First-principles data

- Hg0.25Cd0.75S0.0625Te0.9375/MgTe on CdTe(001): HSE06 + SOC band offset CBM(MgTe) − CBM(Hg₀.₂₅Cd₀.₇₅S₀.₀₆₂₅Te₀.₉₃₇₅) 1.410 eV, band offset VBM(Hg₀.₂₅Cd₀.₇₅S₀.₀₆₂₅Te₀.₉₃₇₅) − VBM(MgTe) 0.780 eV, computed bandgap of Hg₀.₂₅Cd₀.₇₅S₀.₀₆₂₅Te₀.₉₃₇₅ 0.745 eV, computed bandgap of MgTe 2.935 eV